Simulation summary

With PBE0-D3(BJ)//ωB97X-D3(BJ), we obtain for the reaction RhCl(NH₂)(g) + e⁻ → RhCl⁺(g) + NH₂⁻(g) + e⁻ (remark: not checked against measurements; a ground state's spin is unsure) a thermodynamic energy threshold E_thr at 0 K of 10.80 eV.
With B2GP-PLYP-D3(BJ)//ωB97X-D3(BJ), we obtain for Sr(OH)⁻ formation through loss of neutral OH in DEA to gaseous Sr(OH)₂ (remark: not checked against measurements) a thermodynamic energy threshold E_thr at 0 K of 3.67 eV.
With CCSD(T)//ωB97X-D3(BJ), we obtain for the gas-phase dissociative electron attachment e⁻ + MgH(NHMe) → Mg(NHMe)⁻ + H (remark: not checked against measurements) a thermodynamic energy threshold E_thr at 0 K of 1.87 eV.
With CCSD(T)//ωB97X-D3(BJ), we obtain for the gas-phase dissociative electron attachment e⁻ + SiHMeCl2 → SiMeCl2⁻ + H (remark: not checked against measurements) a thermodynamic energy threshold E_thr at 0 K of 1.73 eV.
With B2GP-PLYP-D3(BJ)//ωB97X-D3(BJ), we obtain for the gas-phase dissociative electron attachment e⁻ + Me2S → SMe + CH3⁻ (parent molecule: dimethyl sulfide) (remark: not checked against measurements) a thermodynamic energy threshold E_thr at 0 K of 3.03 eV.
Calculations on the gas-phase dissociative ionization e⁻ + Ru(allyl) → Ru⁺ + allyl + 2 e⁻ with PBE0-D3(BJ)//ωB97X-D3(BJ) (remark: not checked against measurements; an atom's spin-orbit lowering may be too small) yield a thermodynamic energy threshold E_thr at 0 K of 9.91 eV.
Calculations on the gas-phase dissociative ionization e⁻ + MnMe2 → MnMe + CH3⁺ + 2 e⁻ with PBE0-D3(BJ)//ωB97X-D3(BJ) (remark: not checked against measurements; a ground state's spin is unsure) yield a thermodynamic energy threshold E_thr at 0 K of 12.68 eV.
Calculations on the gas-phase dissociative ionization e⁻ + ZnEt(OMe) → ZnEt + OCH3⁺ (rearranged) + 2 e⁻ with PBE0-D3(BJ)//ωB97X-D3(BJ) (remark: not checked against measurements) yield a thermodynamic energy threshold E_thr at 0 K of 10.80 eV.
Calculations on the gas-phase dissociative electron attachment e⁻ + CHF2 → CHF + F⁻ with B2GP-PLYP-D3(BJ)//ωB97X-D3(BJ) (remark: not checked against measurements) yield a thermodynamic energy threshold E_thr at 0 K of 1.55 eV.
With CCSD(T)//ωB97X-D3(BJ), we obtain for the gas-phase dissociative electron attachment e⁻ + InH2(OEt) → InH(OEt) + H⁻ (remark: not checked against measurements) a thermodynamic energy threshold E_thr at 0 K of 2.24 eV.
Calculations on the appearance of Br⁺ from gaseous RuBr₂(CO)₃ under electron impact (co-products: RuBr(CO)₃ + 2 e⁻) with r2SCAN-D4//ωB97X-D3(BJ) (remark: not checked against measurements) yield a thermodynamic energy threshold E_thr at 0 K of 14.52 eV.
With ωB97M-V//ωB97X-D3(BJ), we obtain for the gas-phase ion-pair formation e⁻ + Rh(CO)(CNMe) → Rh(CNMe)⁻ + CO⁺ + e⁻ (CNMe: methyl isocyanide) (remark: not checked against measurements; unsure, as CCSD(T) disagrees) a thermodynamic energy threshold E_thr at 0 K of 15.52 eV.
Calculations on the gas-phase dissociative electron attachment e⁻ + SiH3(OEt) → SiH2(OEt)⁻ + H with r2SCAN-D4//ωB97X-D3(BJ) (remark: not checked against measurements) yield a thermodynamic energy threshold E_thr at 0 K of 2.56 eV.
Calculations on dissociative ionization of gas-phase NHBr by electron impact to give NH⁺ + Br + 2e⁻ with PBE0-D3(BJ)//ωB97X-D3(BJ) (remark: not checked against measurements; a ground state's spin is unsure) yield a thermodynamic energy threshold E_thr at 0 K of 15.94 eV.
Calculations on the gas-phase DEA reaction H₂NCH₂CH₂NH₂ + e⁻ → NH₂CHCH₂NH₂⁻ + H (parent molecule: ethylenediamine) with PBE0-D3(BJ)//ωB97X-D3(BJ) (remark: not checked against measurements) yield a thermodynamic energy threshold E_thr at 0 K of 3.95 eV.
With r2SCAN-D4//ωB97X-D3(BJ), we obtain for the gas-phase dissociative electron attachment e⁻ + ZnMe2(PH3) → ZnMe(PH3) + CH3⁻ (remark: not checked against measurements) a thermodynamic energy threshold E_thr at 0 K of 3.01 eV.